First-principles data

formula  symmetry  case  functional  remark  result  experimental value
lithium chromium oxide Li2CrO3  C2/c  transition: Néel  HSE06 fit to orders, Monte Carlo  -  T_N (HSE06, fit to magnetic configurations) 31 K  -
rubidium mercury sulfide Rb4HgS3  Cc  -  r²SCAN  -  bulk modulus B 15 GPa  -
rubidium scandium oxide RbScO2  P63/mmc  -  r²SCAN  -  net magnetic moment μ 0.00 μB/atom  -
thorium molybdenum silicide ThMoSi2  Pnma  -  r²SCAN  -  net magnetic moment μ 0.00 μB/atom  -
barium cobalt oxide BaCoO2  P3121  transition: Néel  HSE06 fit to orders  -  Néel temperature in the mean-field approximation from a fit to HSE06 energies of magnetic configurations 293 K; HSE06 Weiss constant from a fit to ordered spin states -310 K; width of the magnon spectrum from mapping HSE06 energies of magnetic orders onto a spin model 50 meV; magnon velocity from HSE06 energy mapping 16.9 km/s  -
η-Hf3N2  R-3m  -  r²SCAN  -  E_form -1.61 eV atom⁻¹  -
Y2FeRh3 intermetallic  P63/mmc  -  r²SCAN  -  bulk modulus B 141 GPa  -
LaO(O2)  Cmcm  -  r²SCAN  the magnetic order is undecided  maximum on-site magnetic moment 0.33 μ_B; magnetisation μ0M 0.00 T; energy by which FM order is favored over the best competing order -1 meV per magnetic atom  -
MgCdGe2As4  I-4  -  r2SCAN+rVV10  -  mean atomic volume 24.6 Å3/atom  -
NiSn2  Fm-3m  (211) surface, no spin  r²SCAN  -  work function Φ 4.46 eV  -
C15 LaRh2  Fd-3m  (210) surface  r²SCAN  -  surface energy per unit area 1.64 J/m^2  -
wurtzite-derived Mg2SbN3  Cmc21  compare: mixture  BEEF-vdW against the same mixture relaxed again  -  reaction energy for formation from competing phases with the BEEF-vdW functional 74 meV atom⁻¹  -
stannite Ag2CdGeSe4  -  -  r2SCAN+rVV10  -  mean atomic volume 26.0 Å3/atom  -
low quartz (SiO2)  -  -  diffusion Monte Carlo on cohesion (with LDA's fixed nodes)  -  E_coh (DMC) 6.56 eV atom⁻¹  cohesive energy = 6.41 eV per atom (α-quartz)
calcium manganese carbide Ca2Mn2C3  C2/m  -  r²SCAN  -  maximum on-site magnetic moment 1.30 μ_B; magnetisation μ0M 0.00 T; magnitude of the spin polarization at the Fermi level 0.00 %; energy by which FM order is favored over the best competing order -11 meV per magnetic atom  -
HfNb2Mo  F-43m  (311) surface  r²SCAN  -  surface energy per unit area 2.30 J/m^2  -